Computed values

One CH4 molecule in porous OSG low-k dielectric (SiCOH) with Si:CH3 = 3:2 (represented by Si27C18O45H54) (at one cell's lowest site, centred 2.9 Å from the nearest atom of the undisturbed glass, closest contacts H to H 2.53 Å and H to H 2.57 Å) was studied in PBE0-D3(BJ) on r²SCAN+rVV10 geometries (remark: not checked against measurements; the glass is a bond-switching model), where its incorporation energy E_inc (free-gas reference, negative means bound) equals -0.29 eV. the reaction Al(CH3CH(CH2)CH3)(Cp)* → Al(CH3CH(CH2)CH3)* + (Cp)* on Al-terminated Al3Ta(110) was studied in harmonic transition-state theory on rev-vdW-DF2 (remark: this method missed its lab check on barriers), where its log10 of the forward rate constant in s⁻¹ at 200 °C equals 6.8, its log10 of the forward rate constant in s⁻¹ at 300 °C equals 7.8, its log10 of the forward rate constant in s⁻¹ at 400 °C equals 8.6 and its log10 of the reverse rate constant in s⁻¹ at 300 °C, per site at unit coverages equals 7.9. the reaction Rh(CH2CHCH2)(CO)2(g) + 21/2 H2O2(g) → Rh(s) + 5 CO2(g) + 13 H2O(g) was studied in CCSD(T) with measured sublimation enthalpies, where its heat of reaction at 298 K (ΔH) equals -36.19 eV. wurtzite Ga0.75Sc0.25N with Y on 16.7% of the cation sites (stress-free, one quasi-random Ga28Sc12Y8N48 cell) was studied in r²SCAN (remark: the same calculation in r2SCAN+rVV10 missed its lab check), where its electronic dielectric constant in the basal plane equals 5.93 and its optical dielectric constant along the c-axis equals 6.05. Within r²SCAN+rVV10, C on S's site beside a vacancy of S across the layer in free-standing monolayer 2H-WS2 is found to have a preferred charge state when the Fermi level lies at the middle of the band gap of 0.00 e. Within HSE06, arsenic replacing nitrogen in beta-trisilicon tetranitride (space group P6_3/m, No. 176) (charge -3, spin 1/2, on the N site with 3 Si at a mean 1.74 Å, about C1 symmetry, nucleus: Si with 3 N at 1.78 to 1.84 Å and 1 As at 2.33 Å, 2.33 Å from the atom with the most spin) (remark: this charge is never the stable one; the isotropic part lacks core polarization) is found to have a ²⁹Si isotropic hyperfine coupling constant of -239 MHz and an anisotropic part b of the silicon-29 hyperfine interaction (where A∥ = a + 2b) of -17.8 MHz. Within LAK on r²SCAN geometries, a Ga atom (bonded to 5 O; 3.51 Å from the defect) at an O vacancy (charge +2; the missing O was bonded to 3 Ga; nearest metals Ga at 2.4 Å, Ga at 2.5 Å, Ga at 2.6 Å, Ga at 3.5 Å and Ga at 3.5 Å) in amorphous form of Ga2O3 (remark: such values missed their lab check; a learned potential made the glass; includes a lasting rearrangement of the glass) is found to have a gallium-71 quadrupolar coupling C_Q of 15.8 MHz. A C atom (bonded to H, 2 C and Mg; one of 4 alike) of intact adsorbed MgCp2 on bare Ir(111) surface (surface coverage 0.98 nm⁻²) was studied in r²SCAN+rVV10 (remark: partly dissociated, with a bond stretched by over 18%), where its d(C–H) equals 1.08 Å, its lower end of the C–C bond-length range equals 1.37 Å, its longest C-C bond distance equals 1.46 Å, its d(C–Mg) equals 2.54 Å and its z − z(top heavy atom of the adsorbate-free surface) equals 4.1 Å. The reaction Ru(acac)2(CO)2 → Ru(acac)2(CO)* + CO (Ru(acac)2(CO)2 = bis(acetylacetonato)dicarbonylruthenium) at a full inhibitor layer of bis(dimethylamino)dimethylsilane (bound by SiMe2(NMe2)2 + H* → SiC4H12N* + C2H7N; 2.1 per nm²), less one molecule per cell, on amorphous SiO2 surface bearing 4.1 OH groups per nm² (1.45 nm² supercell, gas pressure 10 Pa) was studied in transition-state theory on HSE06-D3(BJ)//r²SCAN+rVV10 (remark: not checked against measurements; an unconfirmed saddle; one patch of a glass that a learned potential made; the reference layer relaxed to a lower form; the slab has a lower form; with estimated vibrations), where its log10 of the net rate per site in s⁻¹ at 150 °C, ignoring competing reactions equals -17.6, its log10 of the net rate per site in s⁻¹ at 250 °C, ignoring competing reactions equals -15.0 and its log10 of the net rate per site in s⁻¹ at 350 °C, ignoring competing reactions equals -13.2. Within r²SCAN, an extra Ru atom in amorphous Si4O5N2 (charge +1, mean over cells) (remark: a learned potential made the glass) is found to have a Bader charge of Ru at the transition state of migration of 0.76 e, a N↑ − N↓ at the saddle point of migration of 3 Bohr magnetons, a NN distance of Ru (migration transition state, TS) of 2.34 Å and an elastic strain energy of the glass network at the migration transition state of 0.43 eV. The reaction [C2H5O]* + HfCp(NMe2)3 → NMe2* + [C2H5O]Hf(C5H5)(NMe2)2 (HfCp(NMe2)3 = (cyclopentadienyl)tris(dimethylamido)hafnium) at a full inhibitor layer of ethanol (bound by EtOH → C2H5O* + ½ H2; 6.7 per nm²), less one molecule per cell, on bare W(110) (1.48 nm² cell) was studied in optB88-vdW//r²SCAN+rVV10 (remark: not checked against measurements; a structure isn't fully relaxed; from a constrained structure, not a true saddle; the reference layer relaxed to a lower form), where its ETS relative to the separated reactants equals 3.39 eV. hydrogen interstitial (H_i) in a-In-Ga-Zn-O with In:Ga:Zn = 3:1:2 (charge -1 (hydroxyl), O–Zn bond length 1.95 Å, O–In 2.26 and 2.47 Å, H to next O 2.14 Å) was studied in r²SCAN (remark: a learned potential made the glass; this method's wavenumbers just missed their lab check), where its harmonic ν(O-H) equals 3592 cm⁻¹, its O–H bond length equals 0.972 Å and its Bader net charge on hydrogen equals 0.59 e. Within r²SCAN, an O atom (bonded to 1 In, 1 Ga and 1 Zn; 1.86 Å from the defect) at interstitial H (charge -1; as a hydroxyl; nearest metals Ga at 2.3 Å, Zn at 2.5 Å, Zn at 2.5 Å, Zn at 2.5 Å and Ga at 2.6 Å) in a-InGaZnO (In:Ga:Zn = 4:2:3) (remark: such values missed their lab check; a learned potential made the glass; it may ionize in a larger cell; metals trap two of the electrons, and in HSE06 such forms are almost never as stable as charge +1) is found to have a ¹⁷O quadrupole coupling constant (C_Q) of -3.24 MHz and an EFG tensor asymmetry of 0.85. Within HISS, silver replacing titanium in rutile (titanium(IV) oxide) (total magnetization (μB): 1 for q = -2, 0 for q = -3) (remark: depends on the cell's size; such values missed their lab check) is found to have a lattice relaxation energy in charge state -2, starting from the relaxed structure of charge state -3 of 0.92 eV, a dimensionless Huang–Rhys coupling constant S for the defect relaxing in charge state -2 from its charge -3 geometry of 17, an effective phonon energy at charge -2, -2/-3 configuration coordinate of 47 meV, a lattice relaxation energy in charge state -3, starting from the relaxed structure of charge state -2 of 0.96 eV, a dimensionless Huang–Rhys coupling constant S for the defect relaxing in charge state -3 from its charge -2 geometry of 19 and an effective phonon energy at charge -3, -2/-3 configuration coordinate of 43 meV. A Zn atom (bonded to 3 O; to 4 O without the defect; 3.12 Å from the defect) at an O vacancy holding one H (charge +1; as H on metal; the missing O was bonded to 1 In and 3 Zn; nearest metals Zn at 1.9 Å, In at 1.9 Å, Zn at 2.0 Å, Zn at 3.1 Å and Zn at 3.2 Å) in amorphous InGaZnO4 of low density (4.75 g/cm³) was studied in r²SCAN (remark: such values missed their lab check; a learned potential made the glass), where its nuclear quadrupole coupling constant C_Q of ⁶⁷Zn equals 46.6 MHz and its EFG tensor asymmetry equals 0.75. Rh adatom on a free-standing 1H-MoS2 monolayer with a nearest-neighbour S divacancy in the top layer was studied in r²SCAN+rVV10 (remark: not checked against measurements), where its through-layer migration barrier for an atom landing on the upper face, relative to its landing site equals 3.26 eV and its penetration barrier from below, relative to the landing site equals 1.63 eV. Within r²SCAN molecular dynamics, the recoil ejection of NH2 from the surface of Si(100)-(2×1), with one NH2 and one H on each dimer, and every NH2 on the same side of the row (kick along the outward normal to the group NH2 as a whole, which has 1 N-Si bond to the surface and whose N lies 0.61 Å below the highest atom, 1.18 nm² cell at 0 K, one trajectory after a recoil of 4.814 eV) is found to have a restoring force on NH2 at 7.41 fs of 3.51 eV/Å, a restoring force on NH2 at 16.19 fs of 2.65 eV/Å, a restoring force on NH2 at 28.19 fs of 1.12 eV/Å and a restoring force on NH2 at 46.19 fs of 0.55 eV/Å. chlorine incorporated in place of oxygen in an amorphous In-Ga-O network (In-to-Ga ratio of 2 to 1) (Fermi level at the conduction band edge, reference states ½Cl2 and ½O2, oxygen site with original nearest neighbors Ga (1.85 Å) and In (2.07, 2.11 Å)) was studied in HSE06 (relaxed in HSE06) (remark: a learned potential made the glass; not checked against measurements; one site in one model; may include the glass's own relaxation), where its energy of formation for charge state +1 equals 1.91 eV and its energy of formation for charge state -1 equals 4.89 eV. Within r²SCAN+rVV10, polar orthorhombic (Pca21) HfO2 with La on 6.25% of the cation sites, Sc on 6.25% of the cation sites and compensating vacancies on 3.12% of the O sites (stress-free, one quasi-random Hf28La2Sc2O62 cell, uniform polarization reversal with oxygen crossing the cation planes, through Pbcm) (remark: this method missed its lab check; real films switch at far lower fields) is found to have an intrinsic coercive field from the maximum slope of the switching path, forward of 17.9 MV/cm and an intrinsic Ec from the steepest slope of the path (backward) of 17.4 MV/cm. Within LDA, a Ga2Se3 monolayer in the α-In2Se3 structural family (at -4% biaxial strain, in a form that is polar, but stacked as AbBaC, on the polar form's lattice) (remark: not checked against measurements; the gap closes away from the polar form, so it's sensitive to the k-mesh) is found to have a total-energy difference E − E(polar) of 24.92 meV per 5-atom cell. Within ωB97M(2)//PBE0-D3(BJ), the gas-phase reaction As(OEt)3 + NH3 → As(NH2)(OEt)2 + EtOH (remark: not checked against measurements; the barrier from the reactants' complex may be much higher) is found to have a one-step activation enthalpy at 298 K relative to the separated reactants of 95.7 kJ mol⁻¹. A surface O atom (bonded to H and 2 Zr; 0.1 Å above the adsorbate-free surface's top heavy atom) beside reacted HBr (split into Br (on Zr) and H (on O)) on pristine (-111) facet of m-ZrO2 (surface coverage 0.75 nm⁻²) was studied in PBEsol ΔSCF on r²SCAN+rVV10 geometries (remark: its lab check passed, but had no case like this; other products may be lower), where its binding energy Eb of the oxygen 1s level with respect to the vacuum level of the surface without adsorbates (calibrated to one measured line) equals 536.68 eV and its EB(O 1s) − EB(substrate O 1s) equals 1.34 eV. the Si–Si bond-breaking reaction in H2O solution between the OH⁻ anion and an edge SiH2-Si unit of the H-saturated Si10 cage representing a silicon (100) facet (3 added explicit waters, c(etchant) = 1 mol/L, along the associative path) was studied in ωB97M-V/SMD//B3LYP-D4 (remark: this method missed its lab check), where its relative Gibbs energy of the post-reaction complex (25 °C, separated reactants as zero) equals -54.0 kJ mol⁻¹. the aqueous-phase reaction of HF2⁻ with Si(OH)3-SiH3 (Si cluster model) that breaks the Si-Si bond (2 added explicit waters, c(etchant) = 1 mol/L, along the associative path) was studied in DLPNO-CCSD(T)/CBS//B3LYP-D4 plus ωB97M-V/SMD solvation (remark: this method missed its lab check), where its Gibbs free energy of association of the separated reactants into the reactant complex at 25 °C equals 7.2 kJ mol⁻¹, its first transition-state free energy referenced to the reactants at infinite separation (silicon–fluorine bond formation, 25 °C) equals 50.6 kJ mol⁻¹, its G_rel of the intermediate (adduct, 25 °C, separated reactants as reference) equals 28.6 kJ mol⁻¹, its ΔG‡ measured from the separated reactants at 25 °C (TS2: Si–Si scission and H transfer) equals 52.1 kJ mol⁻¹ and its relative Gibbs energy of the post-reaction complex (25 °C, separated reactants as zero) equals -111.1 kJ mol⁻¹. Hf(HN(CH3)2)(NH2) adsorbed on Hf/N-terminated HfN(100) was studied in optB88-vdW//rev-vdW-DF2 (remark: the same calculation in rev-vdW-DF2 missed its lab check; the program warned about an electronic state), where its formation energy ΔEf with respect to solid hafnium and gaseous CH4, NH3 and H2 equals 0.47 eV. Cu_i migration in fluorite calcium difluoride (path: the lowest for long-range travel, charge +1) was studied in PBEsol (remark: not checked against measurements), where its E_mig equals 1.30 eV, its ΔVm (> 0 if the migration barrier rises under compression) equals 14.4 Å3, its biaxial strain sensitivity of the activation energy for migration, (001) plane, tension positive, signed minimum over orientations equals -121 meV/%, its strain derivative of the migration barrier for biaxial strain in the (001) plane (tensile positive), maximum over orientations equals -93 meV/%, its min. dE_m/dε over orientations (uniaxial stress ∥ [110], tensile ε > 0) equals -107 meV/% and its upper limit over orientations of the slope of hopping barrier versus tensile strain, uniaxial loading along [110] equals 60 meV/%. gaseous RhH⁻ (doublet, anion of: rhodium monohydride) was studied in r²SCAN-D4//ωB97X-D3(BJ), where its ΔE_elec (quartet − doublet) equals 0.61 eV. gaseous Ni(EtCp)⁻ (triplet, anion of: (ethylcyclopentadienyl)nickel) was studied in ωB97X-D3(BJ) (remark: a ground state's spin is unsure), where its ZPE equals 3.758 eV. the surface reaction MoOCl4_ads → MoCl4_ads + O_ads on single-crystal Mo(110) was studied in rev-vdW-DF2 (remark: this method puts whole depositions too far uphill), where its ΔE of reaction with adsorbates at infinite separation equals -1.16 eV. a single gas-phase pair of neutral Mg and Au atoms (lowest state found, E(AB) − E(A) − E(B)) was studied in scalar-relativistic r²SCAN (remark: not checked against measurements), where its interatomic potential energy U(r) at r = 0.6 Å equals 781.0 eV, its interatomic potential energy U(r) at r = 0.7 Å equals 461.6 eV, its interatomic potential energy U(r) at r = 0.8 Å equals 284.9 eV, its interatomic potential energy U(r) at r = 0.9 Å equals 180.7 eV, its interatomic potential energy U(r) at r = 1 Å equals 116.7 eV and its interatomic potential energy U(r) at r = 1.1 Å equals 75.14 eV. Nb3Be2 (space group P4/mbm, No. 127) (monocrystalline, zero surface specularity, mean over crystallographic orientations) was studied in RPBE + a Boltzmann size-effect model (remark: not checked against measurements; its bulk resistivity comes from a calculation that missed its lab check), where its film resistivity ρ at t = 5 nm, T = 295 K equals 52.3 μΩ cm, its film resistivity ρ at t = 10 nm, T = 295 K equals 47.2 μΩ cm, its film resistivity ρ at t = 20 nm, T = 295 K equals 44.8 μΩ cm and its film resistivity ρ at t = 50 nm, T = 295 K equals 43.5 μΩ cm. Within HSE06 (partly with r²SCAN force constants) + T-matrix and Boltzmann transport, lithium replacing silicon in 4H-carborundum (4H polytype, quasicubic silicon site, -3 charge state, defect density 1 × 10²⁰ cm⁻³, relaxation time approximation at 300 K without phonon-electron scattering) (remark: the same calculation in r2SCAN missed its lab check on dopants that give free carriers; the defect's scattering is probably a little low) is found to have a phonon frequency at 50% cumulative lattice thermal conductivity of 3.9 THz and a phonon mean free path Λ corresponding to a normalized cumulative thermal conductivity of 50% of 940 nm.